Calculated properties

crystal & system & functional & remark & O 1s XPS chemical shift referenced to O bonded to Ru in the free RuO4 molecule after addition of the adsorbate-free surface's work function [eV] \\
\hline
O-covered Ir(111) (0.25 ML, fcc sites, 2×2) & O atom (bonded to Ru) of intact adsorbed RuO4, coverage 0.98 per nm² & PBEsol ΔSCF on r²SCAN+rVV10 geometries & not checked against measurements; a bond of the surface opens & -4.13 \\